Crystal, Method, Remark, Thermochemical onset at 0 K [eV]
gas-phase dissociative electron attachment e⁻ + Se(SiMe3)F → SeF + SiMe3⁻, CCSD(T)//ωB97X-D3(BJ), not checked against measurements, 2.44
gas-phase dissociative ionization e⁻ + GaMe(NMe2)2 → GaMe(NMe2) + NMe2⁺ + 2 e⁻, B2GP-PLYP-D3(BJ)//ωB97X-D3(BJ), "not checked against measurements; a ground state's spin is unsure; the ion is taken intact, though it has a lower isomer", 12.05
electron-induced heterolysis GeCl2(OH) → GeCl2⁺ + OH⁻ in the gas phase, r2SCAN-D4//ωB97X-D3(BJ), not checked against measurements, 10.68
gas-phase ion-pair formation e⁻ + FeCpH → FeCp⁺ + H⁻ + e⁻, ωB97M-V//ωB97X-D3(BJ), not checked against measurements, 9.01